Simulation summary

We ran r2SCAN on BaLaMg4Pt2 (Amm2) and found that its atomic volume is 25 A^3/atom.